DFT results

We ran HSE06 on Pd2Te3 (space group R-3m) and found that its calculated band gap with spin-orbit coupling is 0.00 eV.